[r2SCAN+rVV10] triclinic Hg24Cd7RuSe32 (space group #1): E_f = -0.30 eV atom⁻¹
[r²SCAN] monoclinic Ti2Si2O7 (space group #12): E_f = -3.05 eV atom⁻¹
[r²SCAN] Cd4TeS3 (space group P-43m): E_f = -0.72 eV atom⁻¹
[r²SCAN] AgPd3O4 (space group Pm-3n): E_f = -0.47 eV atom⁻¹
[r²SCAN] rhombohedral SnV16Si7O56 (space group #148): E_f = -2.55 eV atom⁻¹
[r²SCAN] CaPbO3 (space group Pnma): E_f = -1.95 eV atom⁻¹
[r2SCAN+rVV10] TlBC4N4 (space group I41/a): E_f = 0.21 eV atom⁻¹
[r2SCAN+rVV10] monoclinic BaGeS3 (space group #14): E_f = -1.35 eV atom⁻¹